Ni3MnF8 in No. 10 was studied in GGA-PBEsol, where its electron effective mass equals 2.31 m0.
SrYZnTaO6 in F-43m was studied in GGA-PBE, where its electron effective mass equals 0.78 m0.
Within GLLB-SC, Tl2Se in P63/mmc (at 0.5 GPa) is found to have an electron effective mass of 0.13 m0.
cubic perovskite cesium cadmium fluoride (under uniaxial strain of +1.2% in the [001] direction) was studied in GGA-PBE, where its electron effective mass equals 0.41 m0.
Within GFN1-xTB (tight binding), a sheet of MoWSe4 is found to have an electron effective mass of 0.58 m0.
ZrSi4C5 in No. 160 was studied in GGA-PBE, where its electron effective mass equals 0.77 m0.
ZnMg2O3 in No. 139 was studied in GLLB-SC, where its electron effective mass equals 0.35 m0.
Ga3PAs2 in No. 156 (under uniaxial strain of -3% in the [1-100] direction) was studied in GGA-PBEsol, where its electron effective mass equals 0.29 m0.
Ga2Al2P3As in No. 6 was studied in GGA-PBEsol (remark: doubtful), where its electron effective mass equals 0.30 m0.
KYHf2O6 in I-42m was studied in PBE+U, where its electron effective mass equals 1.39 m0.
Ag3AsSe3 in No. 161 was studied in GGA-PBEsol, where its electron effective mass equals 0.38 m0.
GeSi2N4 in No. 6 (uniaxially strained by -3% along [001], zero transverse strain) was studied in GGA-PBE, where its electron effective mass equals 0.43 m0.
Within DFT-LDA, Mo2W2SSe7 in No. 6 (under biaxial strain of +4.5% in the (001) plane) is found to have an electron effective mass of 0.52 m0.
GeSi5 in No. 10 (under 3 GPa) was studied in GFN1-xTB (tight binding), where its electron effective mass equals 0.38 m0.
Within rev-vdW-DF2, In2Sc2YN5 in No. 71 is found to have an electron effective mass of 0.32 m0.
TaAlMg2O6 in No. 225 was studied in GGA-PBEsol, where its electron effective mass equals 0.31 m0.
Within DFT-LDA, Th2N2S in No. 139 (remark: doubtful) is found to have an electron effective mass of 0.40 m0.
Within GGA-PBE, ZrHfIn4Si2O14 in No. 8 is found to have an electron effective mass of 0.43 m0.
Within r²SCAN, GeSiS4 in No. 82 is found to have an electron effective mass of 0.93 m0.
Within r²SCAN, AlGa2InO6 in No. 146 (under uniaxial strain of +3% in the [0001] direction) is found to have an electron effective mass of 0.27 m0.
Al3YLa2O9 in No. 164 (under uniaxial strain of -0.8% in the [11-20] direction) was studied in r²SCAN, where its electron effective mass equals 0.53 m0.
Within PBE+D3(BJ), Janus SnSSe in No. 156 is found to have an electron effective mass of 0.32 m0.
Ga4TeSe3 in No. 156 was studied in PBE+D3(BJ), where its electron effective mass equals 0.08 m0.
rutile tin dioxide (under biaxial strain of +1% in the (001) plane) was studied in GGA-PBE, where its electron effective mass equals 0.16 m0. Measurements on unstrained SnO2 (P42/mnm) find an electron mass of 0.3 m_e (density-of-states).